{"formula": "aminated monoclinic HfO₂(001) (bridging NH₂: 3.8 nm⁻², bridging OH: 3.8 nm⁻²)", "case": "C atom (in C7H5CoO2; bonded to O and Co) of reacted CoCp(CO)2 (turned into C7H7CoNO2 (with NH2 from the slab, on Hf)), coverage 0.95 per nm²", "xc": "HSE06 ΔSCF on r2SCAN+rVV10 geometries", "remark": "its lab check passed, but had no case like this; the surface is metastable, as it has a lower form; other products may be lower; less sure, as electrons probably drifted into a level that the hole pulls down", "core-level C 1s binding energy (from the vacuum level of the adsorbate-free surface, calibrated to one measured line) [eV]": 290.98}
{"formula": "TMS-functionalized α-cristobalite SiO₂(101) with 2.4 O-TMS and 2.4 OH per nm²", "case": "C atom (in a molecule with no bond to the surface; bonded to 3 H and C; one of 8 alike) of intact adsorbed Hf(NEt2)4, coverage 0.61 per nm²", "xc": "PBEsol ΔSCF on r2SCAN+rVV10 geometries", "remark": "its lab check passed, but had no case like this; one of several forms of this termination", "core-level C 1s binding energy (from the vacuum level of the adsorbate-free surface, calibrated to one measured line) [eV]": 289.35}
{"formula": "hydroxylated (0001) surface of α-Al₂O₃ with a bridging OH density of 15.3 nm⁻²", "case": "C atom (in a molecule with no bond to the surface; bonded to 2 O and C) of intact adsorbed EtCOOH, coverage 0.73 per nm²", "xc": "r2SCAN ΔSCF on r2SCAN+rVV10 geometries", "remark": "less sure, as electrons probably drifted into a level that the hole pulls down", "core-level C 1s binding energy (from the vacuum level of the adsorbate-free surface, calibrated to one measured line) [eV]": 293.48}